Computed values

Experimentally, C (diamond, Fd-3m) has a band gap of 5.4 eV (298 K). We ran HSE06 on hexagonal C (space group P6/mmm, #191) and found that its calculated band gap is 0.00 eV.
When orthorhombic In₅Mg₅Sr₂ (space group Pmmm, #47) is calculated with r²SCAN, the states at the Fermi level per eV per atom of its element (Sr 4d) is 0.53, the states at the Fermi level per eV per atom of its element (In 5s) is 0.086 and the states at the Fermi level per eV per atom of its element (In 5p) is 0.41.
We ran r²SCAN on tetragonal TlLiF₄ (space group I4₁/a, #88) and found that its mean Bader basin volume (Li) is 3.0 Å³, its mean Bader basin volume (Tl) is 13.6 Å³ and its mean Bader basin volume (F) is 13.5 Å³.
We ran r²SCAN on orthorhombic In₂MgSr₃ (space group Cmmm, #65) and found that its states at the Fermi level per eV per atom of its element (Sr 4d) is 0.55, its states at the Fermi level per eV per atom of its element (In 5s) is 0.026 and its states at the Fermi level per eV per atom of its element (In 5p) is 0.81.
We ran r²SCAN+SOC on type-II clathrate Si and found that its valence spin splitting is 0.00 meV, its valence spin splitting coefficient α is 0.00 eV Å, its conduction split off energy is 0.019 eV, its conduction spin splitting is 0.00 meV and its conduction spin splitting coefficient α is 0.00 eV Å.
We ran r²SCAN+rVV10 on Tl2PbHfS4 (space group C2/c) and found that its gap slope with pressure is -52.0 meV/GPa, its calculated gap slope with log volume is 2.54 eV, its calculated least direct gap slope with log volume is 1.26 eV and its hydrostatic bulk modulus is 48.8 GPa.
We ran r²SCAN on tetragonal Cd₄MgO₅ (space group I4/m, #87) and found that its field gradient Vzz (Mg) is 1.40 ×10²¹ V/m², its field gradient's asymmetry (Mg) is 0.00, its quadrupole coupling size (Mg) is 6.72 MHz, its highest NQR line (Mg) is 2.02 MHz, its field gradient Vzz (Cd) is 5.82 ×10²¹ V/m² and its field gradient's asymmetry (Cd) is 0.37.
When trigonal PaCrBiO₆ (space group P-31c, #163) is calculated with HSE06, the calculated least direct gap is 1.69 eV and the calculated band gap with spin-orbit coupling is 1.54 eV.